DFT (r2SCAN) gives tetragonal NiInIO$_6$ (#102) an electron density of states mass of 0.32 m_e, an effective density of conduction states at 300 K of 4.5e+18 per cm³, a distance to the next conduction band of its spin of 1.46 eV, a hole mass of 19 m_e, a hole density of states mass of 14 m_e and an effective density of valence states at 300 K of 1.3e+21 per cm³.

DFT (r2SCAN) gives monoclinic K$_3$Li$_2$AuF$_9$ (#12) an electron density of states mass of 3.7 m_e, an effective density of conduction states at 300 K of 1.8e+20 per cm³, a distance to the next conduction band of its spin of 0.36 eV, a hole mass of 42 m_e, a hole density of states mass of 16 m_e and an effective density of valence states at 300 K of 1.5e+21 per cm³.

DFT (r2SCAN) gives cubic Ag$_2$TaSbO$_6$ (#225) an electron density of states mass of 0.34 m_e, an effective density of conduction states at 300 K of 4.9e+18 per cm³, a distance to the next conduction band of 1.80 eV, a hole mass of 2.6 m_e, a hole density of states mass of 5.2 m_e and an effective density of valence states at 300 K of 3e+20 per cm³.

r2SCAN+rVV10 predicts that monoclinic C$_{16}$H$_{12}$N$_2$O$_5$Zn (#4) has an electron density of states mass of 19 m_e, an effective density of conduction states at 300 K of 2.1e+21 per cm³, a distance to the next conduction band of 0.00 eV, a hole mass of 10 m_e, a hole density of states mass of 10 m_e and an effective density of valence states at 300 K of 7.9e+20 per cm³.

r2SCAN+rVV10 gives Tl2Sc2UTe6 (C2/m, #12) an electron density of states mass of 6.4 m_e, an effective density of conduction states at 300 K of 4e+20 per cm³, a distance to the next conduction band of its spin of 0.03 eV, a hole mass of 0.94 m_e, a hole density of states mass of 1.4 m_e and an effective density of valence states at 300 K of 4.1e+19 per cm³.

r2SCAN+rVV10 gives C14H18Cl4 (P21/c) an electron density of states mass of 8.5 m_e, an effective density of conduction states at 300 K of 6.2e+20 per cm³, a distance to the next conduction band of 0.00 eV, a hole mass of 17 m_e, a hole density of states mass of 8.8 m_e and an effective density of valence states at 300 K of 6.5e+20 per cm³.

DFT (r2SCAN) predicts that monoclinic Na$_2$NiRh$_2$S$_6$ (#12) has an electron density of states mass of 2.9 m_e, an effective density of conduction states at 300 K of 1.3e+20 per cm³, a distance to the next conduction band of 0.27 eV, a hole mass of 2.2 m_e, a hole density of states mass of 5.3 m_e and an effective density of valence states at 300 K of 3e+20 per cm³.

DFT (r2SCAN) predicts that orthorhombic CuZrTiO$_5$ (#19) has an electron density of states mass of 7.3 m_e, an effective density of conduction states at 300 K of 5e+20 per cm³, a distance to the next conduction band of its spin of 0.00 eV, a hole mass of 11 m_e, a hole density of states mass of 11 m_e and an effective density of valence states at 300 K of 8.7e+20 per cm³.

r2SCAN+rVV10 gives orthorhombic CsGaCl$_4$ (#62) an electron density of states mass of 0.63 m_e, an effective density of conduction states at 300 K of 1.3e+19 per cm³, a distance to the next conduction band of 0.14 eV, a hole mass of 5.5 m_e, a hole density of states mass of 10 m_e and an effective density of valence states at 300 K of 7.9e+20 per cm³.

DFT (r2SCAN) gives monoclinic K$_4$Tl$_3$MnO$_8$ (#12) an electron density of states mass of 0.39 m_e, an effective density of conduction states at 300 K of 6.1e+18 per cm³, a distance to the next conduction band of its spin of 0.73 eV, a hole mass of 4.7 m_e, a hole density of states mass of 4.8 m_e and an effective density of valence states at 300 K of 2.7e+20 per cm³.

DFT (r2SCAN) predicts that Ca3ReH7 (P63/mmc) has an electron density of states mass of 2.3 m_e, an effective density of conduction states at 300 K of 8.6e+19 per cm³, a distance to the next conduction band of 0.44 eV, a hole mass of 3.2 m_e, a hole density of states mass of 12 m_e and an effective density of valence states at 300 K of 1e+21 per cm³.

r2SCAN+U predicts that monoclinic TaMo$_2$O$_8$ (#8) has an electron density of states mass of 1.7 m_e, an effective density of conduction states at 300 K of 5.5e+19 per cm³, a distance to the next conduction band of its spin of 0.03 eV, a hole mass of 3.2 m_e, a hole density of states mass of 3.0 m_e and an effective density of valence states at 300 K of 1.3e+20 per cm³.

r2SCAN+rVV10 gives Rb2TlScBr6 (R-3) an electron density of states mass of 3.3 m_e, an effective density of conduction states at 300 K of 1.5e+20 per cm³, a distance to the next conduction band of 0.07 eV, a hole mass of 2.6 m_e, a hole density of states mass of 7.1 m_e and an effective density of valence states at 300 K of 4.7e+20 per cm³.

r2SCAN+rVV10 predicts that C14H10Cl2N2 (P21/c) has an electron density of states mass of 6.6 m_e, an effective density of conduction states at 300 K of 4.2e+20 per cm³, a distance to the next conduction band of 0.00 eV, a hole mass of 7.6 m_e, a hole density of states mass of 5.8 m_e and an effective density of valence states at 300 K of 3.5e+20 per cm³.

r2SCAN+rVV10 predicts that Cs2IrBrCl5 (I4mm) has an electron density of states mass of 8.0 m_e, an effective density of conduction states at 300 K of 5.7e+20 per cm³, a distance to the next conduction band of its spin of 1.78 eV, a hole mass of 4.6 m_e, a hole density of states mass of 3.9 m_e and an effective density of valence states at 300 K of 1.9e+20 per cm³.

DFT (r2SCAN) gives Be2SeS (P-4m2) an electron density of states mass of 0.35 m_e, an effective density of conduction states at 300 K of 5.2e+18 per cm³, a distance to the next conduction band of 0.53 eV, a hole mass of 0.56 m_e, a hole density of states mass of 1.4 m_e and an effective density of valence states at 300 K of 4.1e+19 per cm³.

DFT (r2SCAN) predicts that monoclinic GaSbO$_3$ (#9) has an electron density of states mass of 0.64 m_e, an effective density of conduction states at 300 K of 1.3e+19 per cm³, a distance to the next conduction band of 2.36 eV, a hole mass of 3.0 m_e, a hole density of states mass of 4.8 m_e and an effective density of valence states at 300 K of 2.6e+20 per cm³.

DFT (r2SCAN) predicts that rhombohedral Ag$_3$Bi$_3$NpS$_8$ (#166) has an electron density of states mass of 0.46 m_e, an effective density of conduction states at 300 K of 7.7e+18 per cm³, a distance to the next conduction band of its spin of 0.13 eV, a distance to the conduction bottom of the other spin of 0.09 eV, a hole mass of 0.34 m_e and a hole density of states mass of 0.60 m_e.

r2SCAN+rVV10 predicts that rhombohedral DyTlPo$_2$ (#166) has an electron density of states mass of 2.7 m_e, an effective density of conduction states at 300 K of 1.1e+20 per cm³, a distance to the next conduction band of 0.37 eV, a hole mass of 0.18 m_e, a hole density of states mass of 0.18 m_e and an effective density of valence states at 300 K of 1.9e+18 per cm³.

DFT (r2SCAN) predicts that Ba3CaTc2O9 (P-3m1) has an electron density of states mass of 5.0 m_e, an effective density of conduction states at 300 K of 2.8e+20 per cm³, a distance to the next conduction band of its spin of 0.03 eV, a hole mass of 2.9 m_e, a hole density of states mass of 7.5 m_e and an effective density of valence states at 300 K of 5.1e+20 per cm³.

DFT (r2SCAN) gives PdGaTeO6 (C2/c) an electron density of states mass of 1.7 m_e, an effective density of conduction states at 300 K of 5.6e+19 per cm³, a distance to the next conduction band of its spin of 0.51 eV, a distance to the conduction bottom of the other spin of 0.21 eV, a hole mass of 1.7 m_e and a hole density of states mass of 2.1 m_e.

r2SCAN+rVV10 predicts that monoclinic Pb(HF$_2$)F$_3$ (#15) has an electron density of states mass of 0.72 m_e, an effective density of conduction states at 300 K of 1.5e+19 per cm³, a distance to the next conduction band of 1.94 eV, a hole mass of 8.0 m_e, a hole density of states mass of 11 m_e and an effective density of valence states at 300 K of 8.6e+20 per cm³.

DFT (r2SCAN) predicts that rhombohedral NaLaTi$_2$O$_6$ (#146) has an electron density of states mass of 3.1 m_e, an effective density of conduction states at 300 K of 1.3e+20 per cm³, a distance to the next conduction band of 0.00 eV, a hole mass of 2.6 m_e, a hole density of states mass of 6.8 m_e and an effective density of valence states at 300 K of 4.5e+20 per cm³.

r2SCAN+rVV10 predicts that Sr4SeS3 (Pm-3m) has an electron density of states mass of 1.0 m_e, an effective density of conduction states at 300 K of 2.5e+19 per cm³, a distance to the next conduction band of 0.00 eV, a hole mass of 0.88 m_e, a hole density of states mass of 1.9 m_e and an effective density of valence states at 300 K of 6.8e+19 per cm³.

DFT (r2SCAN) gives trigonal MgBe$_2$As$_2$ (#164) an electron density of states mass of 0.50 m_e, an effective density of conduction states at 300 K of 9e+18 per cm³, a distance to the next conduction band of 4.68 eV, a hole mass of 0.59 m_e, a hole density of states mass of 1.1 m_e and an effective density of valence states at 300 K of 2.7e+19 per cm³.

r2SCAN+rVV10 gives orthorhombic CsBi$_3$Se$_5$ (#62) an electron density of states mass of 0.75 m_e, an effective density of conduction states at 300 K of 1.6e+19 per cm³, a distance to the next conduction band of 0.00 eV, a hole mass of 2.1 m_e, a hole density of states mass of 4.4 m_e and an effective density of valence states at 300 K of 2.3e+20 per cm³.

r2SCAN+rVV10 predicts that K2SrI2Cl2 (I4/mmm) has an electron density of states mass of 0.38 m_e, an effective density of conduction states at 300 K of 6e+18 per cm³, a distance to the next conduction band of 0.75 eV, a hole mass of 3.7 m_e, a hole density of states mass of 5.2 m_e and an effective density of valence states at 300 K of 3e+20 per cm³.

r2SCAN+U+rVV10 gives triclinic Fe$_3$(SO$_4$)$_2$(OH)$_5$·2H$_2$O (#1) an electron density of states mass of 20 m_e, an effective density of conduction states at 300 K of 2.3e+21 per cm³, a distance to the next conduction band of its spin of 0.08 eV, a hole mass of 6.3 m_e, a hole mass within layers of 4.8 m_e and a hole density of states mass of 5.1 m_e.

DFT (r2SCAN) gives SrCa2S3 (P-3m1) an electron density of states mass of 1.1 m_e, an effective density of conduction states at 300 K of 2.8e+19 per cm³, a distance to the next conduction band of 1.69 eV, a hole mass of 0.92 m_e, a hole density of states mass of 1.3 m_e and an effective density of valence states at 300 K of 3.9e+19 per cm³.

DFT (r2SCAN) predicts that monoclinic RbTlAgF$_6$ (#5) has an electron density of states mass of 12 m_e, an effective density of conduction states at 300 K of 1e+21 per cm³, a distance to the next conduction band of its spin of 1.54 eV, a distance to the conduction bottom of the other spin of 1.58 eV, a hole mass of 19 m_e and a hole density of states mass of 11 m_e.

DFT (r2SCAN) gives monoclinic EuYGe$_2$O$_7$ (#5) an electron density of states mass of 9.7 m_e, an effective density of conduction states at 300 K of 7.6e+20 per cm³, a distance to the next conduction band of its spin of 3.75 eV, a distance to the conduction bottom of the other spin of 3.69 eV, a hole mass of 7.3 m_e and a hole density of states mass of 6.7 m_e.

DFT (r2SCAN) gives Ba4PdTi2O10 (Cmce) an electron density of states mass of 4.3 m_e, an effective density of conduction states at 300 K of 2.2e+20 per cm³, a distance to the next conduction band of 0.00 eV, a hole mass of 3.2 m_e, a hole density of states mass of 3.9 m_e and an effective density of valence states at 300 K of 2e+20 per cm³.